DFT results

r2SCAN meta-GGA gives silicon at the Σ11 [1-10](113) symmetrical tilt grain boundary in body-centered cubic molybdenum (substitutional at Mo site, 3.04 solute atoms/nm²) a shortest Si-Mo distance of 2.49 Å, a Bader charge of the Si solute of -0.62 e and an expansion normal to the boundary, relative to the clean one of -0.18 Å.